First-principles data

When orthorhombic SrNi5Sb2 (Immm) is calculated with r²SCAN, the interband ε2 (3 eV) is 7.7 and the interband ε2 (5 eV) is 8.3.

We ran r2SCAN shifted to the HSE06 gap on RbBC4N4 (I41/a) and found that its refractive index at long wavelengths is 1.55, its electronic permittivity is 2.39, its refractive index at 589 nm is 1.56, its birefringence at long wavelengths is 0.018, its birefringence at 589 nm is 0.019 and its Abbe number is 50.